Simulation summary

Within PET-OMAD-S (machine-learned potential), HfZr (P-3m1) is found to have a volume of 21.8 Å³/atom.
Within r2SCAN, a trigonal Al2Cu(10-10) slab (P-3m1, No. 164) (12.3 Å film) (remark: doubtful) is found to have a density of states within about 0.2 eV of the Fermi level of 0.316 states/eV per atom.
hexagonal VNb2N3 (P-62m, No. 189) was studied in PBEsol, where its volume equals 9.9 Å³/atom.
Within PBEsol, an orthorhombic CoCuGaAs(010) slab (Pmn21, No. 31) (11.5 Å film) (remark: doubtful: it includes the strain energy of another functional's geometry) is found to have a surface energy of 1.78 J/m2.
Within PBEsol, a (110) slab of BeFeNiSi (about 8 Å thick, with Ga for the outermost Be) is found to have a density of states within about 0.2 eV of the Fermi level of 0.521 states/eV per atom and a spin polarisation near the Fermi level of -7.26 %.
Within PBEsol, orthorhombic Mo2GeSi3 (Amm2, No. 38) is found to have a formation energy of -0.49 eV/atom.
The (010) surface of Mg3ZnO4 (C2/m) (6.0 Å film) was studied in HSE06, where its calculated smallest direct gap equals 3.000 eV.
Within PBE, orthorhombic HfGeO4 (Cmmm, No. 65) is found to have a mean electron effective mass of 0.33 m_e.
Within PBE, the (100) surface of TiNbO4 (I-4m2) (3.9 Å film) is found to have a density of states within about 0.2 eV of the Fermi level of 0.441 states/eV per atom.
Within PBE, Zn replacing Sb (Zn_Sb) (5-fold site) in a sheet of Sb2STe2 (1 in 12) (remark: doubtful) is found to have a work function of 5.26 eV.
Within revTPSS, orthorhombic K3TaNb2O9 (Amm2, No. 38) (remark: doubtful: it includes the strain energy of another functional's geometry) is found to have a formation energy of -2.46 eV/atom.
Mo replacing Nb (Mo_Nb) in tetragonal PNbS4 (I-4, No. 82) (1 in 8) was studied in r2SCAN+D3(BJ)-ATM, where its largest spin moment on one atom equals 0.553 μB.
Within r2SCAN, an atomically thin sheet of W2MoS6 is found to have an ionization energy of 5.98 eV.
Within PBE, an orthorhombic NbMo(010) slab (Cmmm, No. 65) (13.6 Å film) is found to have a work function of 4.16 eV.
Within LDA, trigonal K2Bi2SnS6 (P-31m, No. 162) is found to have a shear modulus (Hill average) of 18.20 GPa, a Young's modulus (Hill average) of 46.74 GPa, a highest zone-centre vibration of the computed cell of 274.0 cm⁻¹, a Poisson's ratio (Hill average) of 0.284, a longitudinal speed of sound in a polycrystal of 3.611 km/s and a transverse speed of sound in a polycrystal of 1.984 km/s.
Within r2SCAN, an Y2C electride(11-20) slab (8.9 Å film) is found to have a mean distance to the nearest neighbour of 2.341 Å, a distance between the film's outermost nuclei of 7.201 Å and a shortest distance between two atoms of 2.286 Å.